- Y3Pd12Bi [P4/mmm], (113) surface: r2SCAN surface formation energy 1.46 J m-2